With r2SCAN, we obtain for hexagonal ZrO (P-62m) a total magnetic moment per atom of 0.00 Bohr magnetons per atom.
Calculations on the (100) surface plane of cubic Cu4 Mg1 Sb1 (No. 216) (a different cut) with r2SCAN yield an E_surf of 1.08 J m⁻².